compound & symmetry & theory & direct absorption edge (α = 1 μm⁻¹) [eV] & theoretical E$_{onset}$ − E$_{g}$ [eV] & direct absorption edge (α = 10 μm⁻¹) [eV] & direct optical absorption coefficient α at λ = 589 nm [per μm] & ideal solar cell efficiency for a 0.5 μm thick absorber with direct absorption only [%] \\
\hline
BaCa(O2)2 & P-1 & r2SCAN shifted to the HSE06 gap & 4.96 & 0.32 & 5.49 & 0.00 & 0.0 \\